First-principles data

According to r2SCAN, Co-site Ru at the Σ11 symmetric tilt grain boundary with (113) boundary plane and [11̄0] tilt axis in fluorite CoSi₂ (substituting for Co 1.3 Å from the boundary plane, one solute atom per 0.94 nm²) (remark: not checked against measurements) has an energy change on moving the solute from a substitutional site in bulk CoSi₂ to the segregation site of -0.79 eV.